Computed values

1. atomic Cl adsorbed on Si-terminated tetragonal WSi2(112) precovered with 12.1 F per nm², 1.24 nm² cell: rev-vdW-DF2 (remark: the surface itself rearranges; the layer rearranges into a higher form than its reference, and a lower one may exist; the layer has a lower arrangement that the search missed; the search may have missed a lower arrangement of the layer; may include a further rebuilding of the surface) nearest surface Si distance from adsorbate Cl 2.06 angstrom